rhombohedral VFe4AlSi2 (space group R-3m, No. 166), -2.25% biaxial strain parallel to (10-10), zero out-of-plane strain by HSE06 hybrid DFT -> lowest ω_opt(Γ) (< 0 if imaginary) 238.3 cm-1
tetragonal Hf2V2C3 (space group I4/mmm, No. 139) by DFT (PBEsol) -> B0 223 GPa
trigonal ZrMo3S6Te2 (space group P3m1, No. 156) by r2SCAN+D3(BJ) -> electronic DOS in a window of about ±0.4 eV centered on the Fermi energy 0.211 states/eV per atom, shear modulus (VRH average) 28.36 GPa, E_VRH 71.67 GPa, elastic tensor component C11 164.7 GPa, elastic tensor component C12 57.23 GPa, elastic tensor component C13 11.15 GPa
Mg5Pd (space group P-62m) by DFT (PBEsol) -> mean atomic volume 19.2 Å³/atom
monoclinic Sc2Si2S7 (space group C2/m, No. 12) by r2SCAN meta-GGA -> density 2.508 g/cc, average nearest-neighbor distance ⟨dNN⟩ 2.192 Å, unit-cell parameter a 8.342 Å, lattice constant b 10.42 Å, unit-cell parameter c 5.786 Å, lattice angle β of the conventional cell 102.7 deg
tetragonal WMn2Pt (space group P4/mmm, No. 123), uniaxial strain ∥ [110]: +1.6% by DFT (PBEsol) -> unit-cell parameter a 3.830 Å, unit-cell parameter c 3.552 Å, density 15.58 g/cc, average nearest-neighbor distance ⟨dNN⟩ 2.612 Å, shortest Mn–neighbor distance in the first coordination shell 2.612 Å, largest Mn–ligand distance in the first coordination shell 2.729 Å
CsLiGeF6 (space group P312), -1.5% biaxial strain in the (0001) plane by SevenNet-l3i5 (machine-learned potential) -> lowest ω_opt(Γ) (< 0 if imaginary) 52.70 cm-1
Ti4RuCu (space group P4/mmm), on the lattice of Ti4RuAg by DFT (PBEsol) -> ρ × λ parallel to the c axis 42.07 10⁻¹⁶ Ω m²
orthorhombic Pb2SeS3 (space group Fmm2, No. 42) by PET-MAD-S 1.6 (machine-learned potential) -> mean atomic volume 24.8 Å³/atom
FeCo5Al3Si3 (space group Imm2) by AM05+SOC -> electronic DOS in a window of about ±0.4 eV centered on the Fermi energy 0.566 states/eV per atom, max. atomic spin moment ms 0.508 μ_B, magnitude of the largest atomic orbital magnetic moment 0.017 μ_B
ScZn2SbO6 (space group R3), +3.6% uniaxial strain along [0001], other dimensions held by r2SCAN meta-GGA -> total (electronic + ionic) dielectric constant 22.7
rhombohedral AuCrO2 (space group R-3m, No. 166) by HSE06 hybrid DFT (remark: not the ground state) -> mean atomic volume 12.0 Å³/atom
triclinic HgGaBr4 (space group P-1, No. 2), at the lattice parameters of HgGaCl4 by r2SCAN+D3(BJ) (remark: without LO-TO splitting) -> highest phonon wavenumber at q = 0 (without LO–TO splitting) 304 cm-1
triclinic AgGaP2Se5S (space group P1, No. 1) by HSE06+D3 -> unit-cell parameter a 6.287 Å, lattice constant b 6.306 Å, unit-cell parameter c 7.133 Å, density 4.691 g/cc, average nearest-neighbor distance ⟨dNN⟩ 2.253 Å
tetragonal TaGa2Al3 (space group P-4m2, No. 115) by vdW-DF-cx -> electronic DOS in a window of about ±0.4 eV centered on the Fermi energy 0.414 states/eV per atom
orthorhombic InAlGa2P4 (space group Pmm2, No. 25) by DFT (PBEsol) -> mean atomic volume 21.4 Å³/atom